| Crystal | Space group | System | Functional | Remark | Result | experiment |
|---|---|---|---|---|---|---|
| orthorhombic Ir₆CoGa₅(001) surface | Immm, no. 71 | film thickness 6.4 Å | HSE06 | - | net moment 0.22 μB per atom | - |
| cubic C | Fd-3m, no. 227 | neutral single vacancy, 54-atom supercell | SCC-DFTB (tight binding) | - | calculated widest gap near the Fermi level 5.697 eV; calculated gap between filled and empty levels 0.000 eV | undoped C (diamond, Fd-3m): band gap = 5.45 eV (298 K) |
| orthorhombic Y₄ZnGa₃(100) surface | Imm2, no. 44 | film thickness 6.0 Å | HSE06 | - | calculated band gap 0.00 eV | - |
| monoclinic Bi₈Se₃ | C2/m, no. 12 | P dopant on a Se site (6-fold site), 1 in every 9 substituted | rVV10 | doubtful | substitution energy 1.02 eV | - |
| monoclinic V₃CrMn | C2/c, no. 15 | Cu dopant on a Mn site, 1 in every 6 substituted | r2SCAN | - | density of states within about 0.4 eV of the Fermi level 0.717 states/eV per atom | - |
| hexagonal B₄As₃P | P6₃mc, no. 186 | - | PET-MAD-S 1.6 (machine-learned potential) | - | shear modulus (Hill average) 128.2 GPa; Young's modulus (Hill average) 294.4 GPa; elastic constant C11 326.9 GPa; elastic constant C12 60.03 GPa; elastic constant C13 27.85 GPa; elastic constant C33 368.5 GPa | - |
| Ba3NbTi2O9 | P-3m1 | neutral Nb-on-Ti antisite, 30-atom cell | PBEsol+DMFT | - | largest lasting moment of a d shell in the paramagnet 0.209 μB; largest instantaneous moment of a d shell 1.511 μB | - |
| tetragonal Zr₂Ta₃C₅ | I4/mmm, no. 139 | neutral Ta vacancy (site 2 of 2), 50-atom supercell | BEEF-vdW | - | density of states within about 0.4 eV of the Fermi level 0.246 states/eV per atom | - |
| hexagonal BaAuSn | P6₃/mmc, no. 194 | - | MS-PBEl | - | density of states within about 0.2 eV of the Fermi level 0.960 states/eV per atom | - |
| monoclinic InSbSe | Pm, no. 6 | free-standing 2D crystal, 1 layer thick | HISS | - | calculated smallest direct gap 2.560 eV; hole mass (harmonic mean over directions) 3.131 m_e | - |
| monoclinic InGa₅As₃Sb₃ | Pm, no. 6 | neutral Sb vacancy (next to 4 Ga), 24-atom supercell | r2SCAN | - | mean outward shift of the defect site's first shell of neighbours -0.259 Å; largest shift of a host atom 0.564 Å | - |
| trigonal ZrIrAs | P31m, no. 157 | Ge dopant on an As site (next to 3 Ir and 6 Zr), 1 in every 9 substituted | r2SCAN | - | lattice constant a 6.577 Å; lattice constant c 4.016 Å; mean distance from the doped site to its 9 nearest neighbours 2.712 Å; change in volume per atom 0.016 % | - |